Simulation summary

Calculations on Pt on Al's site in α-Al2O3 in R-3c (charge -1, spin 1, about C3 symmetry, nucleus: O with 4 Al at 1.85 to 1.99 Å, 4.8 Å from the atom with the most spin, mean of 3 alike) with hybrid DFT (HSE06) yield an isotropic ¹⁷O HFCC of -1.59 MHz, an anisotropic ¹⁷O hyperfine coupling constant b (A∥ = a + 2b) of -0.46 MHz, a C$_Q$(¹⁷O) of 2.84 MHz, a quadrupole asymmetry parameter of 0.44, a site spin magnetisation (Voronoi-cell integration) of 0.005 electrons and a p-orbital spin population in the atom's PAW sphere of 0.003 electrons.
Calculations on the etch step (*O)3SiF + HF(g) → (*O)2SiF2 + *OH (HF breaking the Si-O back bond, with a neighbouring group of the surface as the proton's relay) on α-quartz SiO$_2$(10$\bar{1}$0) with a vicinal silanol density of 7.6 nm⁻² (lateral cell size: 1.31 nm²) with transition-state theory on rev-vdW-DF2//r2SCAN+rVV10 (remark: r2SCAN+rVV10 missed its lab check on barriers) yield a log₁₀ of the barrier-crossing rate (s⁻¹ per free site) from the gas phase at 25 °C and 1 Torr of -16.6, a log₁₀ of the barrier-crossing rate (s⁻¹ per free site) from the gas phase at 250 °C and 1 Torr of -8.7, a log₁₀ of the barrier-crossing rate (s⁻¹ per free site) from the gas phase at 600 °C and 1 Torr of -4.5, a base-10 logarithm of the first-order rate constant in s⁻¹ for reaction of the adsorbed reactant at 25 °C of -16.6, a base-10 logarithm of the first-order rate constant in s⁻¹ for reaction of the adsorbed reactant at 250 °C of -4.3 and a base-10 logarithm of the first-order rate constant in s⁻¹ for reaction of the adsorbed reactant at 600 °C of 2.1.
With DD-PBE0 on HSE06 geometries, we obtain for As on Si's site next to Mg on Si's site in 4H-SiC in P63mc (4H polytype, charge +1, spin 1, on the hexagonal site of Si and the quasi-cubic site of Si, about Cs symmetry, nucleus: As with 4 C at 1.87 to 1.94 Å, part of the defect, 5.0 Å from the atom with the most spin) an eQV_zz/h at the ⁷⁵As nucleus of -34.0 MHz and a site spin magnetisation (Voronoi-cell integration) of 0.001 electrons.
With RPBE on r2SCAN geometries, we obtain for Ge$_\text{N}$ in tungsten mononitride (WN) in Pm$\bar{3}$m, No. 221 (chemical-potential range limited by precipitation of the pure elements or by vacancies forming spontaneously, without other compounds as competing phases) (remark: not checked against measurements) a solution energy of Ge under W-rich conditions, relative to bulk Ge of 3.92 eV and a solution energy of Ge under N-rich conditions, relative to bulk Ge of 4.40 eV.
Calculations on interstitial Be diffusion in sinoite (disilicon dinitride oxide) (path: the lowest for long-range travel along one line, charge +2) with DFT (r2SCAN) (remark: a rival form or path lies close; not checked against measurements) yield a migration volume (positive if pressure raises the barrier) of -20.7 Å³, a biaxial strain sensitivity of the activation energy for migration, (001) plane, tension positive of 277 meV/% and a change in migration barrier per unit tensile strain, uniaxial stress along [100] of -8 meV/%.
With r2SCAN + Kubo-Greenwood on PBEsol geometries, we obtain for randomly distributed Ge_Mo substitutional defects in molybdenum (Mo) in Im$\bar{3}$m, No. 229 (12.0 defects per 100 lattice sites, static lattice, directionally averaged) an electrical resistivity in the T → 0 limit of 95.2 micro-ohm cm and a ratio of residual resistivity ρ$_0$ to defect content of 7.9 μΩ cm per % of sites.
With LAK on r2SCAN geometries, we obtain for an O atom (bonded to 1 In and 2 Ga; 1.88 Å from the defect) at interstitial H (charge +1; as a hydroxyl; nearest metals Zn at 2.6 Å, Ga at 2.8 Å, In at 2.8 Å, In at 2.8 Å and Ga at 2.9 Å) in amorphous 2:1:3 indium-gallium-zinc oxide (remark: such values missed their lab check; a learned potential made the glass; includes a lasting rearrangement of the glass) an oxygen-17 quadrupolar coupling C_Q of 3.96 MHz.
With hybrid DFT (HSE06), we obtain for the Be$_\text{Ga}$-F$_\text{i}$ complex in gallium mononitride (GaN) (lowest-energy configuration for each charge state) (remark: not checked against measurements) a (−/0) thermodynamic transition level above the valence band edge of 1.67 eV, a pressure coefficient of the energy separation from the VBM up to the (0/-1) level of 8 meV/GPa and a d[E$_C$ − ε(0/-1)]/dP of 30 meV/GPa.
Calculations on the Y$_\text{Hf}$-H$_\text{i}$ complex in baddeleyite-type hafnium(IV) oxide (spin-polarized, total moment 1 μB at charge state -1 and 0 μB at charge state -2, not the lowest-energy structure but a metastable one at charge state -2) with HISS (remark: one charge is never the lowest (negative U); the pair isn't bound at some charges) yield a generalized coordinate change ΔQ, charge states -1/-2 of 2.43 amu^½ Å and a largest atomic displacement between the -1 and -2 charge states of 0.13 Å.
Calculations on the aqueous cleavage of the Si-O bond of Si(OH)3-OAs(OH)2 (a cluster model of arsenic-doped oxide) by two HF (3 more waters included explicitly, 1 mol dm⁻³ etchant with its components already associated, proceeds associatively) with PBE0-D3(BJ)/SMD//B3LYP-D4 (remark: this method missed its lab check) yield an activation free energy at 25 °C (largest rise from the reactants or any earlier minimum) of 55.9 kJ/mol and a common logarithm of the transition-state theory (TST) rate per bond per second with 1 molar pre-associated etchant at 25 °C of 3.0.
With PBEsol on HSE06 geometries, we obtain for the O$_\text{N}$-V$_\text{N}$ complex in boron nitride (BN) in F$\bar{4}$3m, No. 216 (net charge +1, electron spin 1/2, roughly Cs local symmetry) (remark: this charge is never the stable one) a net unpaired spin on all boron atoms combined of 0.80 electrons, a net unpaired spin on all nitrogen atoms combined of 0.16 electrons and a net unpaired spin on all oxygen atoms combined of 0.04 electrons.
With r2SCAN+rVV10//rev-vdW-DF2, we obtain for the reaction HCHO* → CH2* + O* on Rh(100) (remark: not checked against measurements) a ΔE$_r$ (each adsorbed species calculated separately) of -0.13 eV.
Calculations on a single interstitial Co atom in a-Si$_4$O$_5$N$_2$ (charge state +1, averaged over cells) with HSE06 on r2SCAN geometries (remark: not checked against measurements; a learned potential made the glass) yield a barrier for 10 Å migration out of its deepest site of 1.61 eV.
With DFT-PBEsol, we obtain for polar orthorhombic Hf$_{0.5}$Zr$_{0.5}$O$_2$ whose cation sites are 6.25% La and 6.25% Gd, with 3.12% of the O sites vacant to compensate (cell and ions relaxed to zero stress, single Hf$_{14}$Zr$_{14}$La$_2$Gd$_2$O$_{62}$ SQS cell, single-domain state, 1 along the long axis, 3 along P measured from the fluorite phase) (remark: not checked against measurements) a C11 of 314 GPa, a C22 of 351 GPa, a C33 of 355 GPa, a C23 of 130 GPa, a C13 of 116 GPa and a C12 of 135 GPa.
Calculations on CH$_2$CHCHC* → CHCHCHC* + H* on η2-CuAl(001) (Al/Cu-terminated, axis convention b < c < a) with RPBE//rev-vdW-DF2 (remark: not checked against measurements) yield a ΔE$_r$ (each adsorbed species calculated separately) of 0.48 eV.
Calculations on an O atom (bonded to 1 In and 2 Ga; 2.86 Å from the defect) at interstitial H (charge -1; as a hydroxyl; nearest metals In at 2.4 Å, Ga at 2.6 Å, In at 2.8 Å, Ga at 3.1 Å and Ga at 3.3 Å) in amorphous In-Ga oxide (In:Ga = 1:1) with DFT (r2SCAN) (remark: not checked against measurements; a learned potential made the glass; metals trap two of the electrons, and in HSE06 such forms are almost never as stable as charge +1; without the cell's charged background, about 0.2 eV higher per unit of positive charge; with the core hole its sign may differ) yield an initial-state O 1s core-level binding energy shift relative to the O average in the defect-free film of -0.38 eV and an O 1s binding energy shift without final-state effects, relative to the same atom in the absence of the defect of 0.08 eV.